- gas-phase reaction InPh3 → InPh2 + Ph: r2SCAN-D4//PBE0-D3(BJ) (remark: not checked against measurements) bond dissociation enthalpy, ΔH_298 280.9 kJ mol⁻¹
- hydrogen interstitial (H_i) in a-InGaZnO4 quenched at a rate of 270 K/ps, 168-atom supercell, sample 4: r2SCAN + transition-state theory (remark: a learned potential made the glass; not checked against measurements) proton-to-deuteron diffusion coefficient ratio at 100 °C 1.7, proton-to-deuteron diffusion coefficient ratio at 200 °C 1.7, proton-to-deuteron diffusion coefficient ratio at 300 °C 1.7, proton-to-deuteron diffusion coefficient ratio at 400 °C 1.7
- cyclo[C(CH(CH2)2)CCHC(CH3)(O)CCH]/Ru(10-15) adsorption system: optB88-vdW//rev-vdW-DF2 (remark: the same calculation in rev-vdW-DF2 missed its lab check) formation energy taking CH4(g), H2O(g) and H2(g) as reference states 8.70 eV
- gaseous CH2NHMe, name: methylaminomethyl radical: r2SCAN-D4//ωB97X-D3(BJ) (remark: this method's mean absolute error is over its lab check's limit; more diffuse functions might bind the anion more; the ion is at best metastable) adiabatic EA -0.63 eV
- isolated Pt atom on defective free-standing ML GaS (one V_S, upper face): rev-vdW-DF2 on r2SCAN+rVV10 geometries (remark: not checked against measurements; the path crosses beside the opening) energy barrier for passing through the monolayer from its lowest-energy site 3.94 eV
- surface product of Ru(CpEt)2 + O-H* → O-Ru(CpEt)* + HCpEt on a-Ta2O5 with 4.7 OH sites per square nanometer, reaction Ru(EtCp)* + H2 → RuH* + EtCpH, slab cell with a surface area of 1.27 nm²: r2SCAN+rVV10 (remark: not checked against measurements; a lower path may exist; one patch of a glass that a learned potential made; the saddle covers only part of the step; the slab has a lower form) transition-state energy relative to the separated reactants 0.85 eV
- the asymmetric 35.4° grain boundary (1 -4 1)/(-11 -4 5) (Σ27) in CsCl-type ScAl: r2SCAN + Landauer transport (remark: this method missed its lab check on pure metals' clean boundaries; a lower structure may exist; may depend on the cell's size) specific resistance (resistance × area) 4.06 fΩ m², 1 − T̄ for electrons incident from the (1 -4 1) grain (T̄ = mean transmission probability) 60.7 %, 1 − T̄ for electrons incident from the (-11 -4 5) grain (T̄ = mean transmission probability) 60.9 %, area-normalized Landauer conductance 0.1499 ×10¹⁵ S/m²
- otherwise clean Si(001)-2×1, with one As atom as the first atom's partner in its dimer, reaction H* + H* → H2(g) (recombinative desorption) at neighbouring atoms of two dimers in one row (Si-H and Si-H), 2.36 nm² cell: HSE06-D3(BJ)//r2SCAN+rVV10 (remark: r2SCAN+rVV10 missed its lab check on barriers; a bare dimer is flat rather than buckled in some state) activation energy 2.23 eV, reverse activation energy from the adsorbed products 0.08 eV
- bare W(110) surface, bis(ethylbenzene)molybdenum adsorbed on a full inhibitor layer of 3-hexyne (bound by hexyne → C6H9* + ½ H2; 3.4 per nm²), 1.48 nm² surface unit cell, gas-phase pressure of 10 Pa: transition-state theory on optB88-vdW//r2SCAN+rVV10 (remark: not checked against measurements; a structure isn't fully relaxed; with estimated vibrations) log10 of the equilibrium site occupancy (fraction of sites) by the intact molecule at 250 °C, neglecting reactions -5.0
- monoclinic (P21/c) HfO2 with La on 6.25% of the cation sites and Nb on 6.25% of the cation sites, clamped to the polar phase's (001) plane at 0% biaxial strain, in its own lowest orientation, one quasi-random Hf28La2Nb2O64 cell: r2SCAN+rVV10 mean Born charge of lanthanum 4.33 e, mean Born charge of hafnium 5.18 e, mean Born charge of niobium 6.19 e, mean Born charge of oxygen -2.59 e
- α-quartz SiO2(0001) with 9.7 geminal silanols per nm², etch step (*O)SiF3 + H2S(g) → *OH + SiF3(SH)(g) (H2S breaking the last Si-O back bond; once the site has reacted with 1 HF), 1.44 nm² cell: transition-state theory on HSE06-D3(BJ)//r2SCAN+rVV10 (remark: r2SCAN+rVV10 missed its lab check on barriers) log₁₀ of the barrier-crossing rate (s⁻¹ per free site) from the gas phase at 25 °C and 1 Torr -24.2, log₁₀ of the barrier-crossing rate (s⁻¹ per free site) from the gas phase at 250 °C and 1 Torr -13.5, log₁₀ of the barrier-crossing rate (s⁻¹ per free site) from the gas phase at 600 °C and 1 Torr -7.6, log₁₀ of the surface reaction rate constant k (s⁻¹) from the adsorbed state at 25 °C -20.8, log₁₀ of the surface reaction rate constant k (s⁻¹) from the adsorbed state at 250 °C -7.3, log₁₀ of the surface reaction rate constant k (s⁻¹) from the adsorbed state at 600 °C -0.1
- Si-I, substitutional indium dopant next to interstitial iron (In_Si–Fe_i), charge +1, spin 2, about Cs symmetry, nucleus: Si with 4 Si at 2.35 to 2.40 Å and 1 Fe at 2.74 Å, 2.74 Å from the atom with the most spin, mean of 2 alike: PBEsol on HSE06 geometries (remark: another electronic state than HSE06's; not a gapped ground state in this method) spin-up minus spin-down electron count in the atom's Voronoi cell 0.028 electrons